Computed values

formula	system	method	result
first intermediate in the aqueous cleavage of the B-O bond of BF2-OSi(OH)3 (a cluster model of borosilicate glass) by acid hydrolysis with H3O⁺	3 further explicit waters, etchant at 1 mol/L, associative path; at this point: adduct	B3LYP-D4/C-PCM	B–O distance to the leaving group 1.427 Å
second intermediate in the aqueous cleavage of the B-O bond of B(OH)F-OSi(OH)3 (a cluster model of borosilicate glass) by HF with H3O⁺	3 further explicit waters, etchant at 1 mol/L, its parts already together, associative path; at this point: adduct	B3LYP-D4/C-PCM	B–O distance to the leaving group 1.543 Å
second intermediate in the aqueous cleavage of the B-O bond of B(OH)2-OSi(OH)3 (a cluster model of borosilicate glass) by water (helped by NH4⁺)	3 further explicit waters, etchant at 1 mol/L, associative path; at this point: adduct	B3LYP-D4/C-PCM	B–O distance to the leaving group 1.498 Å
third transition state in the aqueous cleavage of the B-O bond of BF2-OSi(OH)3 (a cluster model of borosilicate glass) by water	3 further explicit waters, in pure water, associative path; at this point: B-O breaks	B3LYP-D4/C-PCM	B–O distance to the leaving group 2.191 Å; imaginary frequency (absolute value) 93 cm^-1
second transition state in the aqueous cleavage of the B-O bond of B(OH)2-OSi(OH)3 (a cluster model of borosilicate glass) by acetic acid	3 further explicit waters, etchant at 1 mol/L, associative path; at this point: H transfer	B3LYP-D4/C-PCM	B–O distance to the leaving group 1.561 Å; imaginary frequency (absolute value) 320 cm^-1
second transition state in the aqueous cleavage of the B-O bond of B(OH)2-OSi(OH)3 (a cluster model of borosilicate glass) by acid hydrolysis with H3O⁺	1 further explicit water, etchant at 1 mol/L, associative path; at this point: H transfer	B3LYP-D4/C-PCM	B–O distance to the leaving group 1.528 Å; imaginary frequency (absolute value) 407 cm^-1
the intermediate in the aqueous cleavage of the B-O bond of [B(OH)F2-OSiH3]⁻ (a cluster model of borosilicate glass) by acid hydrolysis with H3O⁺	3 further explicit waters, etchant at 1 mol/L, dissociative path; at this point: with the bond broken and nothing in its place	B3LYP-D4/C-PCM	B–O distance to the leaving group 2.552 Å
first intermediate in the aqueous cleavage of the B-O bond of B(OH)2-OSi(OH)3 (a cluster model of borosilicate glass) by acid hydrolysis with H3O⁺	3 further explicit waters, etchant at 1 mol/L, associative path; at this point: adduct	B3LYP-D4/C-PCM	B–O distance to the leaving group 1.428 Å
intermediate in the aqueous cleavage of the B-O bond of [B(OH)F2-OSiH3]⁻ (a cluster model of borosilicate glass) by HF	3 further explicit waters, etchant at 1 mol/L, dissociative path; at this point: with the bond broken and nothing in its place	B3LYP-D4/C-PCM	B–O distance to the leaving group 2.561 Å
second transition state in the aqueous cleavage of the B-O bond of B(OH)2-OSi(OH)3 (a cluster model of borosilicate glass) by HF2⁻	3 further explicit waters, etchant at 1 mol/L, associative path; at this point: H transfer	B3LYP-D4/C-PCM	B–O distance to the leaving group 1.442 Å; imaginary frequency (absolute value) 452 cm^-1
gaseous B(OEt)⁺	doublet, cation of: ethoxoboron	ωB97X-D3(BJ)	R_B–O 1.211 Å
the first intermediate in the aqueous cleavage of the B-O bond of B(OH)F-OSi(OH)3 (a cluster model of borosilicate glass) by H3PO4	3 further explicit waters, etchant at 1 mol/L, associative path; at this point: adduct	B3LYP-D4/C-PCM	B–O distance to the leaving group 1.425 Å